First-principles data

| Formula | Case | Functional | Remark | Total-energy change per oxygen atom of the bare film replaced by 2 F, with uptake of HF and release of H2O (exothermic if negative) [eV] | Ionisation potential shift relative to the clean slab (measured from the bulk valence band maximum, averaged over the two faces) [eV] |
|---|---|---|---|---|---|
| unsupported (100) nanosheet comprising 6 cationic layers of orthorhombic Pca21-Hf0.5Zr0.5O2 | spontaneous polarization along c, Hf and Zr on alternating atomic planes, 2:1 F-for-O exchange, 1 O replaced per 26 Å² of each surface | r²SCAN+rVV10 | not checked against measurements; the bare film is only metastable | -2.772 | 0.34 |